Simulation summary

We ran HSE06@PBE on a freestanding sheet of GeSnO₂ and found that its calculated band-gap energy is 3.56 eV.

We ran LDA on In₂NP (space group P3̄m1) and found that its DOS near EF (about ±0.2 eV) is 0.418 states/eV per atom.

We ran r²SCAN on MoRuSi (space group F4̄3m) (remark: without LO-TO splitting) and found that its highest optical phonon frequency at Γ is 312 cm-1.

We ran MACE-MPA-0 (machine-learned potential) on A7 antimony (biaxial ε∥ = +2%, (0001) plane) and found that its lowest optical-branch frequency at the BZ center (negative for an imaginary mode) is 115.0 cm-1.

When polar orthorhombic zirconia (biaxial ε∥ = +1%, (001) plane) is calculated with r²SCAN, the longest O–X distance (X = first-shell neighbor) is 2.302 Å and the ε⊥ (normal to the (001) plane) is -0.560 %.

When CoNiCuAl₃ (space group Pm) (biaxial ε∥ = -1.5%, (010) plane) is calculated with GGA-PBEsol, the a-axis length is 6.389 Å, the cell parameter along the b axis is 2.926 Å, the cell parameter along the c axis is 8.044 Å, the ρ is 6.131 g/cc, the mean nearest-neighbor separation is 2.463 Å and the shortest Al–neighbor distance in the first coordination shell is 2.441 Å.

We ran GGA-PBEsol on PdNi (space group P6̄m2) (biaxial ε∥ = +0.75%, (101̄0) plane) and found that its DOS near EF (about ±0.2 eV) is 1.958 states/eV per atom, its mean carrier speed at the Fermi energy is 2.178 10⁵ m/s, its spin polarization around the Fermi energy is -81.48 %, its highest spin moment of any atom is 0.853 Bohr magnetons, its E_strain is 1.312 meV atom⁻¹ and its average in-plane normal stress (+ tensile, − compressive) is 2.163 GPa.

We ran GGA-PBEsol on InSbSeTe₂ (space group Imm2) (biaxial ε∥ = +1.2%, (001) plane) and found that its a-axis length is 4.312 Å, its cell parameter along the b axis is 6.127 Å, its cell parameter along the c axis is 21.80 Å, its ρ is 6.581 g/cc, its mean nearest-neighbor separation is 2.979 Å and its shortest In–neighbor distance in the first coordination shell is 2.956 Å.